DFT results

titanium palladium nickel germanide (TiPdNi2Ge2) in P4mm, Zn substituting for Ge (next to 4 Ni, 4 Pd and 1 Ti), substituted fraction x = 1/8 | HSE12 | density of states within about 0.4 eV of the Fermi energy 0.314 states/eV per atom | spin polarization ratio near the Fermi energy 2.11 % | total spin magnetic moment of the cell 7.903 μB | maximum local spin moment 0.787 μB
HfFe5 intermetallic in F-43m, Al substituting for Fe (16-fold site), substituted fraction x = 1/20 | HSE | density of states within about 0.4 eV of the Fermi energy 0.406 states/eV per atom | spin polarization ratio near the Fermi energy -24.45 % | total spin magnetic moment of the cell 44.56 μB | maximum local spin moment 3.121 μB
FeRhPd intermetallic in P4/nmm, (110)-oriented surface, d_slab = 3.8 Å | HSE (remark: doubtful) | magnetic moment per atom 1.70 Bohr magnetons per atom
C2CsI3N2 in Pmmn | r²SCAN+D4 | theoretical largest spacing between adjacent energy levels near the Fermi level 3.660 eV | theoretical occupied-unoccupied gap 3.660 eV
Zr4Zn6AlSn5 intermetallic in Fmmm | SevenNet-l3i5 (machine-learned potential) | ΔEf -0.32 eV/atom
Ge3SiTiW in C2 | GGA-PBEsol | density of states within about 0.4 eV of the Fermi energy 0.427 states/eV per atom
MgZr2Pt intermetallic in P4mm, (110)-oriented surface, d_slab = 9.4 Å | r²SCAN | average nearest-neighbor distance 2.805 Å | height difference between the highest and lowest nuclei in the film 7.233 Å | minimum atomic pair distance r_min 2.686 Å
FeIr2Rh intermetallic in Pmm2, neutral Rh vacancy, 32-atom supercell, referenced to the pure elements | GGA-PBEsol (remark: not the ground state) | defect formation enthalpy ΔHf 2.33 eV
ordered MgSe0.2Te0.8 in I-4m2 | DD-RSH-CAM | theoretical VBM–CBM gap 3.57 eV
ordered Cs0.5K0.5C in Pnma, (010)-oriented surface, d_slab = 11.7 Å | HSE | average nearest-neighbor distance 2.143 Å | height difference between the highest and lowest nuclei in the film 9.008 Å | minimum atomic pair distance r_min 1.257 Å
pseudo-scheelite CsIO4, (001)-oriented surface, d_slab = 21.6 Å | PET-OMat-S (machine-learned potential) | surface energy 0.08 J/m2
ScHfTi6 intermetallic in Amm2 | GGA-PBEsol | density of states within about 0.4 eV of the Fermi energy 1.152 states/eV per atom
strontium tungsten oxide (SrWO4) in C2/c, Si substituting for W, substituted fraction x = 1/4 | HSE | theoretical largest spacing between adjacent energy levels near the Fermi level 3.684 eV | theoretical occupied-unoccupied gap 2.055 eV | total spin magnetic moment of the cell 2 μB | maximum local spin moment 0.614 μB
Al3GaN3P in Pm | r²SCAN | atomic volume 12.7 Å^3/atom
zirconium selenide (Zr2Se) in P63/mmc | BEEF-vdW | density of states within about 0.2 eV of the Fermi energy 0.554 states/eV per atom
MoPd12 in Im-3, (001) surface, 11.0 Å film | HSE | density of states within about 0.2 eV of the Fermi energy 0.450 states/eV per atom